Calculations on Hf5Sn3Ge (space group #193) with r²SCAN yield an electron occupation of the 4s subshell per germanium atom of 1.3, a germanium 4s band centre (filled states only, Fermi level at zero) of -9.30 eV, an electron occupation of the 4p subshell per germanium atom of 2.9 and a germanium 4p band centre (filled states only, Fermi level at zero) of -3.35 eV. Calculations on C10H20N2O8 (space group #7) with r²SCAN+rVV10 yield an electron occupation of the 2p subshell per carbon atom of 2.5, a C 2p-band center vs. VBM (occupied states) of -5.04 eV, an electron occupation of the 1s subshell per hydrogen atom of 0.6, a H 1s-band center vs. VBM (occupied states) of -5.54 eV, an electron occupation of the 2p subshell per oxygen atom of 4.8 and an O 2p-band center vs. VBM (occupied states) of -3.01 eV. With r²SCAN, we obtain for ZrFeIrIn (space group #216) an electron occupation of the 4d subshell per zirconium atom of 3.1, a zirconium 4d band centre (filled states only, Fermi level at zero) of -2.64 eV, an electron occupation of the 3d subshell per iron atom of 6.7, an iron 3d band centre (filled states only, Fermi level at zero) of -2.43 eV, an electron occupation of the 5d subshell per iridium atom of 8.0 and an iridium 5d band centre (filled states only, Fermi level at zero) of -2.92 eV. Calculations on Rb2MnInBr6 (space group #225) with r²SCAN+U+rVV10 yield an electron occupation of the 5p subshell per indium atom of 1.3, an electron occupation of the 4p subshell per bromine atom of 5.6 and a bromine 4p band centre (filled states only, Fermi level at zero) of -3.65 eV. Calculations on RbK2SeF (space group #123) with r²SCAN+rVV10 yield an electron occupation of the 2p subshell per fluorine atom of 5.8 and a F 2p-band center vs. VBM (occupied states) of -4.48 eV. With r²SCAN, we obtain for CsCaH2F (space group #123) an electron occupation of the 5p subshell per cesium atom of 6.0, a Cs 5p-band center vs. VBM (occupied states) of -7.36 eV, an electron occupation of the 1s subshell per hydrogen atom of 1.6, a H 1s-band center vs. VBM (occupied states) of -0.72 eV, an electron occupation of the 2p subshell per fluorine atom of 5.8 and a F 2p-band center vs. VBM (occupied states) of -3.79 eV. Calculations on CsKHI3 (space group #63) with r²SCAN+rVV10 yield an electron occupation of the 5p subshell per cesium atom of 6.0, a Cs 5p-band center vs. VBM (occupied states) of -7.28 eV, an electron occupation of the 3p subshell per potassium atom of 6.0, a K 3p-band center vs. VBM (occupied states) of -12.56 eV, an electron occupation of the 1s subshell per hydrogen atom of 0.7 and a H 1s-band center vs. VBM (occupied states) of -4.68 eV. Calculations on SrBiO3 (space group #12) with r²SCAN yield an electron occupation of the 6s subshell per bismuth atom of 1.4, a Bi 6s-band center vs. VBM (occupied states) of -8.96 eV, an electron occupation of the 6p subshell per bismuth atom of 1.2, a Bi 6p-band center vs. VBM (occupied states) of -4.66 eV, an electron occupation of the 2p subshell per oxygen atom of 5.1 and an O 2p-band center vs. VBM (occupied states) of -2.85 eV. Calculations on KInSiS4 (space group Cmcm) with r²SCAN+rVV10 yield an electron occupation of the 3p subshell per sulfur atom of 4.8 and a S 3p-band center vs. VBM (occupied states) of -2.31 eV. With r²SCAN, we obtain for Sc3Pd4In4 (space group #71) an electron occupation of the 5p subshell per indium atom of 2.2 and an indium 5p band centre (filled states only, Fermi level at zero) of -3.05 eV. Calculations on KNaAgP (space group #11) with r²SCAN+rVV10 yield an electron occupation of the 3p subshell per potassium atom of 6.0, a K 3p-band center vs. VBM (occupied states) of -14.43 eV, an electron occupation of the 4d subshell per silver atom of 9.8, an Ag 4d-band center vs. VBM (occupied states) of -4.35 eV, an electron occupation of the 3p subshell per phosphorus atom of 4.5 and a P 3p-band center vs. VBM (occupied states) of -1.32 eV. With r²SCAN+rVV10, we obtain for Sr2GaBi5 (space group #107) an electron occupation of the 4s subshell per gallium atom of 1.7, a gallium 4s band centre (filled states only, Fermi level at zero) of -5.14 eV, an electron occupation of the 4p subshell per gallium atom of 1.9, an electron occupation of the 6s subshell per bismuth atom of 1.9, a bismuth 6s band centre (filled states only, Fermi level at zero) of -10.81 eV and an electron occupation of the 6p subshell per bismuth atom of 3.5. With r²SCAN, we obtain for Ca2CrN2 (space group #12) an electron occupation of the 3d subshell per chromium atom of 4.8, a chromium 3d band centre (filled states only, Fermi level at zero) of -2.49 eV, an electron occupation of the 2p subshell per nitrogen atom of 4.4 and a nitrogen 2p band centre (filled states only, Fermi level at zero) of -4.03 eV. With r²SCAN, we obtain for CoNi2AuAl4 (space group #166) an electron occupation of the 3p subshell per aluminum atom of 2.4 and an aluminum 3p band centre (filled states only, Fermi level at zero) of -4.74 eV. Calculations on Ti4SiBi2 (space group #140) with r²SCAN yield an electron occupation of the 6p subshell per bismuth atom of 3.7 and a bismuth 6p band centre (filled states only, Fermi level at zero) of -2.97 eV. Calculations on Hf3Pd2Si4 (space group #12) with r²SCAN yield an electron occupation of the 5d subshell per hafnium atom of 3.2, a hafnium 5d band centre (filled states only, Fermi level at zero) of -2.85 eV, an electron occupation of the 4d subshell per palladium atom of 9.2, a palladium 4d band centre (filled states only, Fermi level at zero) of -4.61 eV, an electron occupation of the 3p subshell per silicon atom of 2.9 and a silicon 3p band centre (filled states only, Fermi level at zero) of -4.28 eV.